rev-vdW-DF2 gives substitutional Mo at the S site in a freestanding 2H-MoS2 monolayer under a tensile biaxial strain of 2% a most stable charge with Fermi level in mid gap of 0.00 e.

HSE gives Cr on W's site beside O on Se's site in free-standing monolayer 2H-WSe2 a most stable charge with Fermi level in mid gap of 0.00 e, a highest stable charge of 0.00 e and a lowest stable charge of -1 e.